Computed values

Q: What does B2GP-PLYP-D3(BJ)//ωB97X-D3(BJ) give for the gas-phase dissociative ionization e⁻ + AlH2(NMe2) → AlH2⁺ + NMe2 + 2 e⁻ (remark: not checked against measurements)?
A: The thermodynamic threshold (T = 0 K) is 11.14 eV.

Q: What does PBE0-D3(BJ)//ωB97X-D3(BJ) give for the gas-phase dissociative ionization e⁻ + InMe2(OMe) → InMe2 + OCH3⁺ (rearranged) + 2 e⁻ (remark: not checked against measurements)?
A: The thermodynamic threshold (T = 0 K) is 10.53 eV.

Q: What does ωB97M-V//ωB97X-D3(BJ) give for the gas-phase dissociative ionization e⁻ + GeCl3(StBu) → GeCl2(StBu) + Cl⁺ + 2 e⁻ (remark: not checked against measurements)?
A: The thermodynamic threshold (T = 0 K) is 16.77 eV.

Task: estimate the r²SCAN-D4//ωB97X-D3(BJ) result for electron ionization of gaseous Mo(PF3)5 with neutral loss of Mo(PF3)4 to leave PF3⁺ and 2 free electrons (remark: not checked against measurements).
Answer: thermodynamic threshold (T = 0 K) 12.73 eV

Task: estimate the B2GP-PLYP-D3(BJ)//ωB97X-D3(BJ) result for the gas-phase DEA channel Al(OAc) + e⁻ → Al⁻ + OAc (remark: not checked against measurements).
Answer: thermodynamic threshold (T = 0 K) 5.00 eV

Q: What does PBE0-D3(BJ)//ωB97X-D3(BJ) give for the gas-phase dissociative electron attachment e⁻ + Ta(NH2)5 → Ta(NH2)4⁻ + NH2 (remark: not checked against measurements)?
A: The thermodynamic threshold (T = 0 K) is 3.88 eV.

Task: estimate the ωB97M-V//ωB97X-D3(BJ) result for the gas-phase ion-pair process e⁻ + IrH(PF3)4 → IrH(PF3)3⁺ + PF3⁻ + e⁻ (remark: not checked against measurements).
Answer: thermodynamic threshold (T = 0 K) 10.47 eV

Task: estimate the CCSD(T)//ωB97X-D3(BJ) result for the gas-phase dissociative electron attachment e⁻ + SiMe2(OH) → SiMe(OH) + CH3⁻ (remark: not checked against measurements).
Answer: thermodynamic threshold (T = 0 K) 2.12 eV

Q: What does B2GP-PLYP-D3(BJ)//ωB97X-D3(BJ) give for the gas-phase dissociative ionization e⁻ + GaMe(dmae) → GaMe + dmae⁺ (rearranged) + 2 e⁻ (dmae: 2-dimethylaminoethoxo) (remark: not checked against measurements)?
A: The thermodynamic threshold (T = 0 K) is 7.76 eV.

Task: estimate the r²SCAN-D4//ωB97X-D3(BJ) result for the gas-phase dissociative ionization e⁻ + WF(NH2) → WF + NH2⁺ + 2 e⁻ (remark: not checked against measurements; a ground state's spin is unsure).
Answer: thermodynamic threshold (T = 0 K) 15.09 eV

Task: estimate the PBE0-D3(BJ)//ωB97X-D3(BJ) result for gas-phase negative ion formation via e⁻ + SbOBr3 → SbOBr2⁻ + Br (remark: not checked against measurements).
Answer: thermodynamic threshold (T = 0 K) -1.85 eV

Q: What does CCSD(T)//ωB97X-D3(BJ) give for the gas-phase dissociative ionization e⁻ + AlHMe2 → AlMe2⁺ + H + 2 e⁻ (remark: not checked against measurements)?
A: The thermodynamic threshold (T = 0 K) is 9.81 eV.